{"compound": "ordered Mg0.5Zn0.5SiP2", "space_group": "No. 82", "method": "HSE06", "remark": "doubtful: it includes the strain energy of another functional's geometry", "ΔE_mix vs. I-42d MgSiP2 and I-42d ZnSiP2 [meV/atom]": 14.89}